Simulation summary

With HSE06, we obtain for Cu7 Ga1 Si2(100) in I4/mmm, no. 139 (4.0 Å film) (remark: doubtful) a work function of 4.53 eV. With MS-B86bl, we obtain for a (110) slab of Ir1 Yb1 (about 12 Å thick, with Pd for the outermost Ir) a work function of 2.89 eV. Calculations on Ni2 Si4 Zr3(110) in C2/m, no. 12 (10.8 Å film) with r2SCAN yield a work function of 3.67 eV. With r2SCAN, we obtain for a (110) slab of Ni1 Rh5 (about 8 Å thick ({100} on the underlying cubic axes), with Co for the outermost Ni) (remark: doubtful) a work function of 4.99 eV. With SCAN+rVV10, we obtain for Mg1 Sc1 Y2(110) in P4mm, no. 99 (9.9 Å film) a work function of 3.23 eV. With v2-sregTM, we obtain for Ir1 La3 Mg3 Pd2(10-10) in P-62m, no. 189 (6.5 Å film) a work function of 2.97 eV. Calculations on Al3 Pt2 Sr2(001) in C2/m, no. 12 (19.4 Å film) with BEEF-vdW yield a work function of 3.47 eV. With r2SCAN, we obtain for In1 Rh4 Sn6(100) in I-42m, no. 121 (10.3 Å film) a work function of 4.46 eV. Calculations on Au1 Mg2 Y1(010) in Cmcm, no. 63 (15.2 Å film) with HSE06 yield a work function of 2.89 eV. Calculations on Nb1 Ni2 Pt6(100) in C2/m, no. 12 (5.5 Å film) with HSE06 yield a work function of 5.13 eV. With r2SCAN, we obtain for C5 Ti3 V2(010) in C2/m, no. 12 (8.4 Å film) a work function of 4.18 eV. Calculations on Ga1 Rh2 Ta1(110) in P4/mmm, no. 123 (4.1 Å film) with HISS+SOC (remark: doubtful) yield a work function of 4.49 eV. With r²SCAN+SOC, we obtain for Hf6 Pt1 Se2(10-10) in P-62m, no. 189 (12.8 Å film) a work function of 3.80 eV. Calculations on a (110) slab of Al2 Au1 Sc3 (about 10 Å thick, with Zn for the outermost Al) with r2SCAN yield a work function of 3.68 eV. Calculations on a (010) slab of Al2 Ga1 Hf3 Ni1 Pd2 (about 12 Å thick ({10-10} on the underlying hexagonal axes)) with HSE06 yield a work function of 4.14 eV. Calculations on a (110) slab of B2 Ru1 (about 7 Å thick, with Al for the outermost B) with LDA yield a work function of 3.95 eV. With r2SCAN, we obtain for Au1 Co1 Sn4(101) in P4/mmm, no. 123 (14.8 Å film) a work function of 4.30 eV. With HSE06, we obtain for the (100) surface of Cu4Al in P21/m (8.4 Å film) a work function of 4.13 eV. Calculations on C1 Ge4(11-20) in R-3m, no. 166 (3.7 Å film) with r2SCAN yield a work function of 4.86 eV. Calculations on Al2 La4 Zn1(10-11) in R-3m, no. 166 (13.4 Å film) with mBEEF yield a work function of 3.02 eV. With r2SCAN, we obtain for Te2 Zr1(010) in C2/m, no. 12 (11.6 Å film) a work function of 4.90 eV. Calculations on the (100) surface of Ti2Ga3 in P4/m (21.7 Å film) with r²SCAN+SOC yield a work function of 4.11 eV. With r2SCAN, we obtain for the (110) surface of Sc5GeTe4 in I4/m (12.9 Å film) a work function of 3.25 eV. With r2SCAN, we obtain for Mg1 Pd1 Si2 Sr1(100) in I-4m2, no. 119 (4.2 Å film) a work function of 2.70 eV. Calculations on Ge2 Nb1 Ru3(110) in P4/mmm, no. 123 (8.5 Å film) with PBEsol yield a work function of 4.55 eV. With BEEF-vdW, we obtain for the (100) surface of Ba3Al2Sn2 in Immm (11.4 Å film) a work function of 3.29 eV. With r²SCAN+SOC, we obtain for Ag3 Mg3 Pd2(10-10) in P-62m, no. 189 (18.8 Å film) a work function of 4.02 eV. Calculations on a (100) film of AuCu2Zn (about 8 Å thick, with Ag for the outermost Au) with HSE06 yield a work function of 4.25 eV. Calculations on In1 Mg3 Zn2(110) in P4/mmm, no. 123 (9.2 Å film) with HISS yield a work function of 3.81 eV. With PBEsol, we obtain for Mn3 Pd7(100) in C2/m, no. 12 (6.8 Å film) (remark: not the ground state) a work function of 4.46 eV. With HSE06, we obtain for P1 Pd6 Sb2(10-10) in P-62m, no. 189 (6.0 Å film) (remark: doubtful: the k-mesh, or the interpolation on it, may be too coarse) a work function of 4.56 eV. Calculations on Hf1 Mo8 Nb2(100) in C2/m, no. 12 (7.8 Å film) with vdW-DF3-opt1 yield a work function of 4.13 eV.